Computed values

With TPSS, we obtain for rhombohedral ZnSiN2 (R-3m) a computed minimum direct energy gap of 2.998 eV.